When substitutional Te on the N site at the (10-10) IDB* in hexagonal gallium(III) nitride (GaN) (#186) (charge +1) is calculated with DFT-r2SCAN (remark: not checked against measurements), the segregation energy (on the site nearest the fault plane, negative if bound) is 0.111 eV and the segregation energy (on the lowest site near the fault, negative if bound) is -0.102 eV.
When Se_O at the PSF on the (11-20) plane in hexagonal zinc(II) oxide (ZnO) (#186) (with a shift of 1/2[1-101], charge 0) is calculated with PBEsol on r²SCAN geometries (remark: not checked against measurements), the segregation energy (on the site nearest the fault plane, negative if bound) is -0.265 eV.
When B_i at the I2 fault lying in the (0001) plane in hexagonal osmium (Os) (#194) is calculated with DFT-r2SCAN (remark: not checked against measurements), the segregation energy (on the lowest site in the fault, negative if bound) is -1.833 eV.
When V_W at the peak of the γ-line for 1/2[11-1] shear on the (112) plane in cubic tungsten (W) (#229) is calculated with RPBE on r²SCAN geometries (remark: not checked against measurements; may be too low, as whole planes slid), the segregation energy (on the site nearest the fault plane, negative if bound) is -1.847 eV.
We ran PBEsol on r²SCAN geometries on beryllium on the ruthenium sublattice at the γus configuration for (0001) slip by 1/3[1-100] in hexagonal ruthenium metal (Ru) (#194) (remark: not checked against measurements; the reference site may not be converged) and found that its segregation energy (on the site nearest the fault plane, negative if bound) is -0.464 eV.
We ran PBEsol on rescaled r²SCAN geometries (VASP) on interstitial H at the intrinsic stacking fault on (111) in GaP (F-43m) (charge +1) (remark: not checked against measurements; uncertain by about 0.005 eV from the potential step across the fault) and found that its segregation energy (on the lowest site in the fault, negative if bound, from the side of the polar fault on which the guest's energy is lower) is -0.056 eV.
When substitutional Si on the Rh sublattice at an anti-phase boundary on (110) in cubic rhodium aluminide (RhAl) (#221) (with a shift of 1/2[1-11], after sliding sideways from the ideal structure) is calculated with RPBE on r²SCAN geometries (remark: not checked against measurements), the segregation energy (on the site nearest the fault plane, negative if bound) is -1.272 eV.
When substitutional La solute on the Al site at a coherent (111) twin boundary in cubic aluminum (Al) (#225) is calculated with r²SCAN (VASP) (remark: not checked against measurements; the reference site may not be converged), the segregation energy (on the site nearest the fault plane, negative if bound) is -0.164 eV and the segregation energy (on the lowest site near the fault, negative if bound) is -0.192 eV.
We ran PBEsol on r²SCAN geometries on C on N's site at the I1 stacking fault on (0001) in InN (P63mc) (charge -1) (remark: not checked against measurements) and found that its segregation energy (on the site nearest the fault plane, negative if bound, from the side of the polar fault on which the guest's energy is lower) is -0.009 eV.
We ran PBEsol on r²SCAN geometries on substitutional Au solute on the Ir site at a coherent (111) twin boundary in cubic iridium (Ir) (#225) (remark: not checked against measurements) and found that its segregation energy (on the site nearest the fault plane, negative if bound) is -0.105 eV.
When beryllium on the copper sublattice at the γus configuration for (110) slip by 1/2[1-10] in cubic copper (Cu) (#225) is calculated with PBEsol on r²SCAN geometries (remark: not checked against measurements), the segregation energy (on the site nearest the fault plane, negative if bound) is -0.353 eV.
We ran DFT-r2SCAN on Si on In's site at the antiphase boundary on (110) in InP (F-43m) (after sliding sideways from the ideal structure, charge +1) (remark: not checked against measurements; the reference site may not be converged) and found that its segregation energy (on the site nearest the fault plane, negative if bound) is -0.143 eV.